{"compound": "rhombohedral LaAlO3", "space_group": "R-3c", "system": "Ca on La's site next to interstitial H, in its lowest form at each charge", "method": "DFT-HSE06", "remark": "rough, as the host's stress is far from linear; the pair may not be bound; not checked against measurements", "pressure coefficient of ε(0/-2) − EV [meV/GPa]": 12, "pressure coefficient of the energy separation from the (0/-2) level up to the CBM [meV/GPa]": -21}
{"compound": "quartz (silicon dioxide)", "space_group": "P3221, #154", "system": "S–Zr complex (S_O–Zr_Si), in its lowest form at each charge", "method": "DFT-HSE06", "remark": "depends on the cell's size; not checked against measurements", "pressure coefficient of ε(+2/+1) − EV [meV/GPa]": 69, "pressure coefficient of the energy separation from the (+2/+1) level up to the CBM [meV/GPa]": 36}